{"compound": "Ca2AlTaO6", "space_group": "P21/c", "system": "temperature: 300, grain: 20", "method": "DFT-PBEsol", "largest eigenvalue of the κl tensor at 300 K (Peierls–Boltzmann equation, DFT-PBEsol) [W/mK]": 6.53, "average lattice thermal conductivity of the isotopically pure crystal at 300 K (BTE, PBEsol) [W/mK]": 6.14, "four-phonon scattering fraction for heat-carrying phonons at 300 K (BTE, PBEsol) [%]": 6, "MFP above which phonons contribute half of κL at 300 K from the Boltzmann transport equation with PBEsol [nm]": 36.0}
{"compound": "O3-NaRhO2", "system": "temperature: 300", "method": "DFT-PBEsol", "largest eigenvalue of the κl tensor at 300 K (Peierls–Boltzmann equation, DFT-PBEsol) [W/mK]": 48.53, "PBEsol lattice thermal conductivity along the least conductive direction at 300 K [W/mK]": 7.60, "PBEsol lattice thermal conductivity anisotropy κ_max/κ_min at 300 K": 6.4, "average lattice thermal conductivity of the isotopically pure crystal at 300 K (BTE, PBEsol) [W/mK]": 34.92, "PBEsol-BTE average phonon linewidth normalized by frequency at 300 K [%]": 1.0, "MFP above which phonons contribute half of κL at 300 K from the Boltzmann transport equation with PBEsol [nm]": 63.6}
{"compound": "Th2N2ClF", "space_group": "P4/nmm", "system": "temperature: 300", "method": "DFT-PBEsol", "largest eigenvalue of the κl tensor at 300 K (Peierls–Boltzmann equation, DFT-PBEsol) [W/mK]": 7.95, "PBEsol lattice thermal conductivity along the least conductive direction at 300 K [W/mK]": 1.25, "PBEsol lattice thermal conductivity anisotropy κ_max/κ_min at 300 K": 6.4, "average lattice thermal conductivity of the isotopically pure crystal at 300 K (BTE, PBEsol) [W/mK]": 5.75, "PBEsol-BTE average phonon linewidth normalized by frequency at 300 K [%]": 2.2, "MFP above which phonons contribute half of κL at 300 K from the Boltzmann transport equation with PBEsol [nm]": 8.5}
{"compound": "barium calcium tungstate", "space_group": "I4/m", "system": "temperature: 300", "method": "DFT-PBEsol", "largest eigenvalue of the κl tensor at 300 K (Peierls–Boltzmann equation, DFT-PBEsol) [W/mK]": 1.18, "lattice thermal conductivity along the least conductive direction at 300 K (BTE, PBEsol) [W/mK]": 1.14, "max/min anisotropy ratio of κ_lat at 300 K from Boltzmann transport calculations using the PBEsol functional": 1.04, "average lattice thermal conductivity of the isotopically pure crystal at 300 K (BTE, PBEsol) [W/mK]": 1.16, "PBEsol-BTE average phonon linewidth normalized by frequency at 300 K [%]": 6.4, "relative contribution of phonon coherences to the lattice thermal conductivity at 300 K (BTE, PBEsol) [%]": 31}
{"compound": "BYF", "space_group": "C2/m", "system": "temperature: 300", "method": "DFT-PBEsol", "largest eigenvalue of the κl tensor at 300 K (Peierls–Boltzmann equation, DFT-PBEsol) [W/mK]": 2.80, "PBEsol lattice thermal conductivity along the least conductive direction at 300 K [W/mK]": 2.06, "PBEsol lattice thermal conductivity anisotropy κ_max/κ_min at 300 K": 1.4, "average lattice thermal conductivity of the isotopically pure crystal at 300 K (BTE, PBEsol) [W/mK]": 2.34, "PBEsol-BTE average phonon linewidth normalized by frequency at 300 K [%]": 4.1, "MFP above which phonons contribute half of κL at 300 K from the Boltzmann transport equation with PBEsol [nm]": 5.7}
{"compound": "Mg4HgO5", "space_group": "R-3m", "system": "temperature: 300", "method": "DFT-PBEsol", "largest eigenvalue of the κl tensor at 300 K (Peierls–Boltzmann equation, DFT-PBEsol) [W/mK]": 18.87, "average lattice thermal conductivity of the isotopically pure crystal at 300 K (BTE, PBEsol) [W/mK]": 15.49, "four-phonon scattering fraction for heat-carrying phonons at 300 K (BTE, PBEsol) [%]": 10, "MFP above which phonons contribute half of κL at 300 K from the Boltzmann transport equation with PBEsol [nm]": 20.2}